{"compound": "BiCuO2", "space_group": "P21/c", "system": "temperature: 300", "method": "Boltzmann equation in PET-MAD, on a structure that the potential relaxed and DFT didn't", "relative weight of the Wigner coherence term in κ_lat at 300 K (BTE with an ML interatomic potential) [%]": 9.48, "4ph share of the total scattering rate of heat-carrying phonons at 300 K (phonon BTE with an ML potential) [%]": 13.3, "κ-weighted median phonon MFP (MLIP, BTE, 300 K) [nm]": 15.2, "a-axis lattice thermal conductivity at 300 K (BTE, machine-learned potential) [W/(m·K)]": 1.70, "MLIP-based phonon thermal conductivity in the b direction at 300 K from Boltzmann transport theory [W/(m·K)]": 2.26, "c-axis phonon thermal conductivity κph at T = 300 K (Boltzmann transport equation, MLFF) [W/(m·K)]": 2.49}
{"compound": "rhombohedral Na2InHf2N4F", "space_group": "R-3m, #166", "system": "temperature: 300", "method": "Boltzmann equation in PET-MAD, on a structure that the potential relaxed and DFT didn't", "relative weight of the Wigner coherence term in κ_lat at 300 K (BTE with an ML interatomic potential) [%]": 2.50, "4ph share of the total scattering rate of heat-carrying phonons at 300 K (phonon BTE with an ML potential) [%]": 8.1, "κ-weighted median phonon MFP (MLIP, BTE, 300 K) [nm]": 19.2, "a-axis lattice thermal conductivity at 300 K (BTE, machine-learned potential) [W/(m·K)]": 14.72, "MLIP-based phonon thermal conductivity in the b direction at 300 K from Boltzmann transport theory [W/(m·K)]": 14.72, "c-axis phonon thermal conductivity κph at T = 300 K (Boltzmann transport equation, MLFF) [W/(m·K)]": 1.96}
{"compound": "orthorhombic SrYAlTe4", "space_group": "Pnma, #62", "system": "temperature: 300", "method": "Boltzmann equation in PET-MAD, on a structure that the potential relaxed and DFT didn't", "relative weight of the Wigner coherence term in κ_lat at 300 K (BTE with an ML interatomic potential) [%]": 9.33, "4ph share of the total scattering rate of heat-carrying phonons at 300 K (phonon BTE with an ML potential) [%]": 11.7, "κ-weighted median phonon MFP (MLIP, BTE, 300 K) [nm]": 25.0, "a-axis lattice thermal conductivity at 300 K (BTE, machine-learned potential) [W/(m·K)]": 0.95, "MLIP-based phonon thermal conductivity in the b direction at 300 K from Boltzmann transport theory [W/(m·K)]": 1.36, "c-axis phonon thermal conductivity κph at T = 300 K (Boltzmann transport equation, MLFF) [W/(m·K)]": 1.72}
{"compound": "CaCu3O4", "space_group": "Pm-3n", "system": "temperature: 300", "method": "Boltzmann equation in PET-MAD, on a structure that the potential relaxed and DFT didn't", "relative weight of the Wigner coherence term in κ_lat at 300 K (BTE with an ML interatomic potential) [%]": 5.48, "4ph share of the total scattering rate of heat-carrying phonons at 300 K (phonon BTE with an ML potential) [%]": 4.5, "κ-weighted median phonon MFP (MLIP, BTE, 300 K) [nm]": 32.3, "a-axis lattice thermal conductivity at 300 K (BTE, machine-learned potential) [W/(m·K)]": 11.51, "MLIP-based phonon thermal conductivity in the b direction at 300 K from Boltzmann transport theory [W/(m·K)]": 11.51, "c-axis phonon thermal conductivity κph at T = 300 K (Boltzmann transport equation, MLFF) [W/(m·K)]": 11.51}
{"compound": "monoclinic BaLaTaVO6", "space_group": "Pc, #7", "system": "temperature: 300", "method": "Boltzmann equation in PET-OMat, on a structure that the potential relaxed and DFT didn't", "relative weight of the Wigner coherence term in κ_lat at 300 K (BTE with an ML interatomic potential) [%]": 18.79, "4ph share of the total scattering rate of heat-carrying phonons at 300 K (phonon BTE with an ML potential) [%]": 7.9, "κ-weighted median phonon MFP (MLIP, BTE, 300 K) [nm]": 29.4, "a-axis lattice thermal conductivity at 300 K (BTE, machine-learned potential) [W/(m·K)]": 2.26, "MLIP-based phonon thermal conductivity in the b direction at 300 K from Boltzmann transport theory [W/(m·K)]": 2.20, "c-axis phonon thermal conductivity κph at T = 300 K (Boltzmann transport equation, MLFF) [W/(m·K)]": 2.00}
{"compound": "monoclinic RbHgAlTe3", "space_group": "C2/c, #15", "system": "temperature: 300", "method": "Boltzmann equation in PET-MAD, on a structure that the potential relaxed and DFT didn't", "relative weight of the Wigner coherence term in κ_lat at 300 K (BTE with an ML interatomic potential) [%]": 27.00, "4ph share of the total scattering rate of heat-carrying phonons at 300 K (phonon BTE with an ML potential) [%]": 18.0, "κ-weighted median phonon MFP (MLIP, BTE, 300 K) [nm]": 11.0, "a-axis lattice thermal conductivity at 300 K (BTE, machine-learned potential) [W/(m·K)]": 0.39, "MLIP-based phonon thermal conductivity in the b direction at 300 K from Boltzmann transport theory [W/(m·K)]": 0.26, "c-axis phonon thermal conductivity κph at T = 300 K (Boltzmann transport equation, MLFF) [W/(m·K)]": 0.41}
{"compound": "cubic Zn2SeO4", "space_group": "P2_13, #198", "system": "temperature: 300", "method": "Boltzmann equation in PET-OMat, on a structure that the potential relaxed and DFT didn't", "relative weight of the Wigner coherence term in κ_lat at 300 K (BTE with an ML interatomic potential) [%]": 28.10, "4ph share of the total scattering rate of heat-carrying phonons at 300 K (phonon BTE with an ML potential) [%]": 11.3, "κ-weighted median phonon MFP (MLIP, BTE, 300 K) [nm]": 32.7, "a-axis lattice thermal conductivity at 300 K (BTE, machine-learned potential) [W/(m·K)]": 1.59, "MLIP-based phonon thermal conductivity in the b direction at 300 K from Boltzmann transport theory [W/(m·K)]": 1.59, "c-axis phonon thermal conductivity κph at T = 300 K (Boltzmann transport equation, MLFF) [W/(m·K)]": 1.59}
{"compound": "Cs2AgIn3Te6", "space_group": "C2/c", "system": "temperature: 300", "method": "Boltzmann equation in PET-MAD, on a structure that the potential relaxed and DFT didn't", "relative weight of the Wigner coherence term in κ_lat at 300 K (BTE with an ML interatomic potential) [%]": 45.88, "4ph share of the total scattering rate of heat-carrying phonons at 300 K (phonon BTE with an ML potential) [%]": 16.8, "κ-weighted median phonon MFP (MLIP, BTE, 300 K) [nm]": 24.0, "a-axis lattice thermal conductivity at 300 K (BTE, machine-learned potential) [W/(m·K)]": 0.30, "MLIP-based phonon thermal conductivity in the b direction at 300 K from Boltzmann transport theory [W/(m·K)]": 0.31, "c-axis phonon thermal conductivity κph at T = 300 K (Boltzmann transport equation, MLFF) [W/(m·K)]": 0.20}
{"compound": "ZnGeN2", "space_group": "I-42d", "system": "temperature: 300, grain: 20", "method": "Boltzmann equation in PET-MAD, on a structure that the potential relaxed and DFT didn't", "relative weight of the Wigner coherence term in κ_lat at 300 K (BTE with an ML interatomic potential) [%]": 0.56, "4ph share of the total scattering rate of heat-carrying phonons at 300 K (phonon BTE with an ML potential) [%]": 3.0, "κ-weighted median phonon MFP (MLIP, BTE, 300 K) [nm]": 304.1, "a-axis lattice thermal conductivity at 300 K (BTE, machine-learned potential) [W/(m·K)]": 62.83, "MLIP-based phonon thermal conductivity in the b direction at 300 K from Boltzmann transport theory [W/(m·K)]": 62.83, "c-axis phonon thermal conductivity κph at T = 300 K (Boltzmann transport equation, MLFF) [W/(m·K)]": 67.66}
{"compound": "tetragonal Zn2Ga2SnAs4Se", "space_group": "I-4m2, #119", "system": "temperature: 300", "method": "Boltzmann equation in PET-MAD, on a structure that the potential relaxed and DFT didn't", "relative weight of the Wigner coherence term in κ_lat at 300 K (BTE with an ML interatomic potential) [%]": 1.26, "4ph share of the total scattering rate of heat-carrying phonons at 300 K (phonon BTE with an ML potential) [%]": 10.9, "κ-weighted median phonon MFP (MLIP, BTE, 300 K) [nm]": 117.5, "a-axis lattice thermal conductivity at 300 K (BTE, machine-learned potential) [W/(m·K)]": 15.60, "MLIP-based phonon thermal conductivity in the b direction at 300 K from Boltzmann transport theory [W/(m·K)]": 15.60, "c-axis phonon thermal conductivity κph at T = 300 K (Boltzmann transport equation, MLFF) [W/(m·K)]": 9.50}
{"compound": "rhombohedral Mg4VO5", "space_group": "R-3m, #166", "system": "temperature: 300", "method": "Boltzmann equation in PET-OMat, on a structure that the potential relaxed and DFT didn't", "relative weight of the Wigner coherence term in κ_lat at 300 K (BTE with an ML interatomic potential) [%]": 3.34, "4ph share of the total scattering rate of heat-carrying phonons at 300 K (phonon BTE with an ML potential) [%]": 10.7, "κ-weighted median phonon MFP (MLIP, BTE, 300 K) [nm]": 16.7, "a-axis lattice thermal conductivity at 300 K (BTE, machine-learned potential) [W/(m·K)]": 22.74, "MLIP-based phonon thermal conductivity in the b direction at 300 K from Boltzmann transport theory [W/(m·K)]": 22.74, "c-axis phonon thermal conductivity κph at T = 300 K (Boltzmann transport equation, MLFF) [W/(m·K)]": 15.58}
{"compound": "triclinic Tl2Ba2La2Mg11F34", "space_group": "P-1, #2", "system": "temperature: 300", "method": "Boltzmann equation in PET-MAD, on a structure that the potential relaxed and DFT didn't", "relative weight of the Wigner coherence term in κ_lat at 300 K (BTE with an ML interatomic potential) [%]": 64.92, "4ph share of the total scattering rate of heat-carrying phonons at 300 K (phonon BTE with an ML potential) [%]": 8.3, "κ-weighted median phonon MFP (MLIP, BTE, 300 K) [nm]": 2.3, "a-axis lattice thermal conductivity at 300 K (BTE, machine-learned potential) [W/(m·K)]": 1.13, "MLIP-based phonon thermal conductivity in the b direction at 300 K from Boltzmann transport theory [W/(m·K)]": 1.14, "c-axis phonon thermal conductivity κph at T = 300 K (Boltzmann transport equation, MLFF) [W/(m·K)]": 1.09}
{"compound": "La2Hf2O7", "space_group": "Fd-3m", "system": "temperature: 300", "method": "Boltzmann equation in PET-MAD, on a structure that the potential relaxed and DFT didn't", "relative weight of the Wigner coherence term in κ_lat at 300 K (BTE with an ML interatomic potential) [%]": 25.41, "4ph share of the total scattering rate of heat-carrying phonons at 300 K (phonon BTE with an ML potential) [%]": 14.8, "κ-weighted median phonon MFP (MLIP, BTE, 300 K) [nm]": 5.0, "a-axis lattice thermal conductivity at 300 K (BTE, machine-learned potential) [W/(m·K)]": 2.32, "MLIP-based phonon thermal conductivity in the b direction at 300 K from Boltzmann transport theory [W/(m·K)]": 2.32, "c-axis phonon thermal conductivity κph at T = 300 K (Boltzmann transport equation, MLFF) [W/(m·K)]": 2.32}
{"compound": "rhombohedral Ag3Cu3Cd3Sb4S12", "space_group": "R3, #146", "system": "temperature: 300", "method": "Boltzmann equation in PET-MAD, on a structure that the potential relaxed and DFT didn't", "relative weight of the Wigner coherence term in κ_lat at 300 K (BTE with an ML interatomic potential) [%]": 37.11, "4ph share of the total scattering rate of heat-carrying phonons at 300 K (phonon BTE with an ML potential) [%]": 22.8, "κ-weighted median phonon MFP (MLIP, BTE, 300 K) [nm]": 17.2, "a-axis lattice thermal conductivity at 300 K (BTE, machine-learned potential) [W/(m·K)]": 0.48, "MLIP-based phonon thermal conductivity in the b direction at 300 K from Boltzmann transport theory [W/(m·K)]": 0.48, "c-axis phonon thermal conductivity κph at T = 300 K (Boltzmann transport equation, MLFF) [W/(m·K)]": 0.52}
{"compound": "rhombohedral InGa6N7", "space_group": "R3m, #160", "system": "temperature: 300", "method": "Boltzmann equation in PET-MAD, on a structure that the potential relaxed and DFT didn't", "relative weight of the Wigner coherence term in κ_lat at 300 K (BTE with an ML interatomic potential) [%]": 0.15, "4ph share of the total scattering rate of heat-carrying phonons at 300 K (phonon BTE with an ML potential) [%]": 5.3, "κ-weighted median phonon MFP (MLIP, BTE, 300 K) [nm]": 168.2, "a-axis lattice thermal conductivity at 300 K (BTE, machine-learned potential) [W/(m·K)]": 105.25, "MLIP-based phonon thermal conductivity in the b direction at 300 K from Boltzmann transport theory [W/(m·K)]": 105.25, "c-axis phonon thermal conductivity κph at T = 300 K (Boltzmann transport equation, MLFF) [W/(m·K)]": 53.70}
{"compound": "HoCo3O6", "space_group": "C2/m", "system": "temperature: 300", "method": "Boltzmann equation in PET-OMat, on a structure that the potential relaxed and DFT didn't", "relative weight of the Wigner coherence term in κ_lat at 300 K (BTE with an ML interatomic potential) [%]": 1.50, "4ph share of the total scattering rate of heat-carrying phonons at 300 K (phonon BTE with an ML potential) [%]": 3.8, "κ-weighted median phonon MFP (MLIP, BTE, 300 K) [nm]": 22.8, "a-axis lattice thermal conductivity at 300 K (BTE, machine-learned potential) [W/(m·K)]": 27.52, "MLIP-based phonon thermal conductivity in the b direction at 300 K from Boltzmann transport theory [W/(m·K)]": 21.73, "c-axis phonon thermal conductivity κph at T = 300 K (Boltzmann transport equation, MLFF) [W/(m·K)]": 9.91}